{"formula": "lanthanum palladium gallium germanide La2Pd4GaGe3", "sg": "#115", "case": "(1 1 2) surface", "xc": "r²SCAN", "surface energy per unit area [J m-2]": 1.07}
{"formula": "Ta4MoC4", "sg": "I4/m", "case": "compare: mixture", "xc": "GGA-PBEsol", "PBEsol equilibrium volume [Å3/atom]": 11.71, "PBEsol formation enthalpy ΔH_f at 0 K [eV per atom]": -0.627}
{"formula": "C15 ScAl2", "xc": "r²SCAN", "lowest E_f (antisite pair) [eV]": 2.96}
{"formula": "Tl2Zr(BO3)2", "sg": "R-3m", "xc": "r²SCAN", "magnetic moment [μ_B/atom]": 0.00}